Simulation summary

- tetragonal LiCuP (space group No. 129): r2SCAN meta-GGA ρ 4.02 g cm⁻³, energy above the lowest-energy combination of other phases 37 meV/atom, atomisation energy per atom 3.41 eV per atom, N(E_F) 0.33 per eV per atom